HISS gives H interstitial near the interface between HfO2 and In-terminated InAs(001) (7.1 Å into the InAs from interface 2, the lower cation-terminated (001) face of InAs against HfO2, bonded to 1 As at charge +1, bonded to 1 In at charge -1, Fermi level at the VBM of InAs, against H2 molecules) (remark: one site in one model; its depth differs with its charge; not checked against measurements) an E^f (q = +1) of 0.28 eV and an E^f (q = -1) of 2.42 eV.
ωB97X-D3(BJ) gives the gas-phase abstraction CoH(PF3)4 + CH3 → Co(PF3)4 + CH4 an entropy of reaction at 298 K and 1 bar of 13.3 J/(mol K) and a ΣZPE(products) − ΣZPE(reactants) of 15.7 kJ/mol.
rev-vdW-DF2 gives the Y_Mo-V_Se defect pair in a free-standing 2H-MoSe2 monolayer a lowest-energy charge state for a mid-gap Fermi level of -1 e.
r²SCAN+rVV10//rev-vdW-DF2 gives solid Tb(C5Me5)2(allyl) (I-4 phase, molecular solid, 4 formula units in each primitive cell) (remark: the same calculation in rev-vdW-DF2 missed its lab check on differences between like compounds) a static-lattice sublimation energy of 134.6 kJ/mol and a ΔH_subl at 298 K (est., static energy less 2RT) of 129.6 kJ/mol.